First-principles data

compound  symmetry  theory  result
ordered LaGa0.5Al1.5  Fmmm  r²SCAN  avg. Im ε_inter for λ from 800 to 2500 nm 16
Ca3Mg7Zn2  R-3m  r²SCAN  interband contribution to ε_2 at 3 eV 5.5; interband contribution to ε_2 at 5 eV 2.6
Ni4BaP2  R-3m  r²SCAN  wavelength of the reflectance dip 450 nm; reflectivity at the bottom of the spectral dip 38 %
GaPd4Ca2Sb3  P-4m2  r²SCAN  density of states at the Fermi level with spin-orbit coupling 0.49 per eV per atom
IrLa2Ca2  P4/mmm  r²SCAN  density of electronic states at ε_F 0.74 per eV per atom
Ir2VTi  Amm2  r²SCAN  largest sphere-integrated spin magnetic moment 1.07 μ_B
Sr2CaO3  P-3m1  r²SCAN  pressure coefficient of the band gap dE_g/dP -5.1 meV/GPa; computed band gap volume deformation potential 0.51 eV; computed hydrostatic deformation potential of the lowest direct gap (dE/d ln V) 1.03 eV; bulk modulus B 99.9 GPa
Zn4Au3Ag  R-3m  r²SCAN  C11 184 GPa; C12 107 GPa; C13 87.7 GPa; C33 198 GPa; C44 20.0 GPa; C14 -21.6 GPa